Simulation summary

Crystal; Symmetry; System; Method; Isomer shift against Ir metal (Ir) [mm/s]
IrZn2; I4/mmm; 193Ir Mössbauer spectrum; DFT (r2SCAN); -1.02
Rh2IrPd; R-3m; 193Ir Mössbauer spectrum; DFT (r2SCAN); 0.48
Y3RhIr2ZnIn2; Amm2; 193Ir Mössbauer spectrum; DFT (r2SCAN); 1.63
FeRh6Ir; P4/mmm; 193Ir Mössbauer spectrum; DFT (r2SCAN); 0.78
CaZrNbIr2; I-4m2; 193Ir Mössbauer spectrum; DFT (r2SCAN); 2.84
CaIr2Al3; Cmcm; 193Ir Mössbauer spectrum; DFT (r2SCAN); 0.41
Fe2Co5Ir; I4/mmm; 193Ir Mössbauer spectrum; DFT (r2SCAN); 0.67
SrNi2Ir; R-3m; 193Ir Mössbauer spectrum; DFT (r2SCAN); 1.77
CaYIr; C2/m; 193Ir Mössbauer spectrum; DFT (r2SCAN); 2.35
Sc4NiIr2; R-3m; 193Ir Mössbauer spectrum; DFT (r2SCAN); 2.61
SrIrSi; P2_13; 193Ir Mössbauer spectrum; DFT (r2SCAN); 1.62
NiIrF6; P-31c; 193Ir Mössbauer spectrum; DFT (r2SCAN); -1.88
TiIrPtGa; I-4m2; 193Ir Mössbauer spectrum; DFT (r2SCAN); -0.07
BaIrZnAl2; P4/mmm; 193Ir Mössbauer spectrum; DFT (r2SCAN); 0.67
Zr2IrSi; Amm2; 193Ir Mössbauer spectrum; DFT (r2SCAN); 2.10
YIr3Si2; P6/mmm; 193Ir Mössbauer spectrum; DFT (r2SCAN); -0.13